1. MnTa2O6 (P42/mnm): r2SCAN largest atomic moment 4.13 μB, magnetisation 0.00 T, lead of parallel spins over the best other order -9 meV per magnetic atom
2. Nd₇Pt₃ (P6₃mc, No. 186): Meep, on r2SCAN wire-grid extinction ratio at 365 nm 19.9 dB, wire-grid transmittance at 365 nm 64 %
3. CdZn4Se4S (R3m): HSE06 volume 23.6 Å³/atom
4. BaPdSb₂ (Cmcm, No. 63): r2SCAN energy of formation -0.91 eV/atom